formula	symmetry	system	theory	remark	hole effective mass m_h* harmonically averaged over directions [m_0]
As6 Ga7 P1	#160	-2.4% biaxial strain in the (0001) plane	PBE+D3(BJ)	-	0.099
Mg2 O6 Sc1 Ta1	#123	-	r2SCAN	doubtful	1.731